DFT results

Task: estimate the revPBE result for intermetallic V3PdCu3Zn (space group P4mm, #99).
Answer: DOS within ~0.2 eV of E_F 0.694 states/eV per atom

Task: estimate the rVV10 result for GaBP2 (space group P-6m2, #187).
Answer: softest optical mode frequency at q = 0 (negative if unstable) -209.2 cm-1

Task: estimate the GFN1-xTB (tight binding) result for niobium tungsten selenide (NbWSe4) (space group P-6m2, #187) (+3.6% biaxial strain in the (0001) plane, other dimensions held).
Answer: DOS within ~0.2 eV of E_F 0.829 states/eV per atom, elastic strain energy 22.83 meV atom⁻¹ and ⟨σ_∥⟩ (tension positive) 5.092 GPa

Task: estimate the PBE result for BaSrCr2O6 (space group Fm-3m) (on the lattice of BaSrMo2O6).
Answer: magnetic moment per atom 0.40 Bohr magnetons per atom

Q: What does PBE give for ordered KTa0.5Nb0.5O3 (space group P4mm, #99)?
A: The theoretical E_g^dir is 2.400 eV.

Task: estimate the PBE result for Ge3C (space group P3m1, #156) (+0.8% biaxial strain in the (0001) plane).
Answer: a 3.669 Å, unit cell dimension c 6.154 Å, density 5.321 g/cm3, average nearest-neighbor distance 2.153 Å, shortest Ge–X distance (X in the first shell) 2.022 Å and longest Ge bond length in the first coordination shell 2.487 Å

Task: estimate the r2SCAN result for AlBaBO3F2 (space group P-62c, #190) (-0.75% uniaxial strain along [0001]).
Answer: elastic strain energy 0.301 meV atom⁻¹ and tension-positive uniaxial stress -0.659 GPa

Task: estimate the PET-OMat-S (machine-learned potential) result for Ti5C2N3 (space group I4/mmm, #139) (+1.5% uniaxial strain along [001]).
Answer: elastic strain energy 2.997 meV atom⁻¹ and tension-positive uniaxial stress 6.307 GPa

Q: What does r2SCAN give for lithium titanium vanadium oxide (Li2Ti7V2O19) (space group C2/m, #12)?
A: The maximum local spin moment is 1.000 μB.

Task: estimate the PBE result for GaIn4N3As2 (space group R3m, #160) (at 20 GPa).
Answer: theoretical E_g 0.00 eV

Experiment gives unstrained MnPd2 (orthorhombic, Pnma) an ordered moment of 4 μB (powder, for Mn, sample with 32 at% Mn, neutron diffraction).
Task: estimate the PBE result for intermetallic MnPd2 (space group Pnma, #62) (+0.5% uniaxial strain along [001]).
Answer: DOS within ~0.4 eV of E_F 0.477 states/eV per atom and maximum local spin moment 3.780 μB

Experiment gives unstrained AlN (zincblende, F-43m) a band gap of 5.4 eV (298 K).
Task: estimate the PBE result for aluminum nitride (space group F-43m, #216) (+2% uniaxial strain along [001]).
Answer: theoretical E_g 3.22 eV

Task: estimate the HSE06 result for ordered CsIn0.5Al0.5H3 (space group Fm-3m, #225).
Answer: theoretical E_g^dir 1.819 eV

Q: What does rev-vdW-DF2 give for ZnSnSSe (space group P-6m2, #187)?
A: The a is 3.974 Å, the unit cell dimension c is 17.40 Å, the density is 4.118 g/cm3 and the average nearest-neighbor distance is 2.505 Å.

Task: estimate the PBEsol result for CoFe (space group P4/nmm).
Answer: Drude plasma frequency for light polarized along c 5.369 eV, directionally averaged resistivity–mean free path product 7.160 10⁻¹⁶ Ω m², ρ_0λ within the basal plane 6.040 10⁻¹⁶ Ω m² and c-axis resistivity scaling figure of merit (ρ_0λ) 11.38 10⁻¹⁶ Ω m²

In experiments on LiCl (NaCl structure, Fm-3m), the band gap is 9.4 eV.
Q: What does GW (G0W0@PBE) give for zincblende lithium chloride?
A: The theoretical E_g^dir is 8.927 eV.

Q: What does PBEsol give for RuCoNi2Al5 (space group Pmm2)?
A: The DOS within ~0.2 eV of E_F is 0.769 states/eV per atom, the spin polarization near E_F is -15.32 % and the maximum local spin moment is 0.982 μB.

Task: estimate the PBE result for ordered Zn0.5Cd0.5Bi2O6 (space group Pm, #6) (+0.8% biaxial strain in the (100) plane).
Answer: a 5.491 Å, unit-cell parameter b 8.129 Å, unit cell dimension c 5.898 Å, density 7.605 g/cm3, average nearest-neighbor distance 2.135 Å and shortest Zn–X distance (X in the first shell) 2.077 Å

Q: What does PET-OMAD-S (machine-learned potential) give for ordered Ga0.5In0.5P0.5Sb0.5 (space group Pmm2, #25) (+1% biaxial strain in the (001) plane)?
A: The softest optical mode frequency at q = 0 (negative if unstable) is 56.91 cm-1.

Q: What does LAK give for TiBiFe2O6 (space group R3) (remark: doubtful: it includes the strain energy of another functional's geometry)?
A: The ΔE_f is -2.04 eV per atom.

Q: What does PBEsol give for Li2TaNbO6 (space group C2) (remark: doubtful: it includes the strain energy of another functional's geometry)?
A: The ΔE_f is -2.65 eV per atom.

Q: What does r2SCAN give for lanthanum cobalt oxide (La3CoO6) (space group Cmc21, #36)?
A: The magnetic moment per atom is 0.40 Bohr magnetons per atom.

Q: What does PBEsol give for scheelite-type thorium germanate (-1.5% biaxial strain in the (001) plane)?
A: The electron effective mass is 0.58 m₀.

Task: estimate the PBEsol result for MgSiN2 (space group P-6m2) (on the lattice of MgGeN2) (remark: doubtful).
Answer: DOS within ~0.2 eV of E_F 0.034 states/eV per atom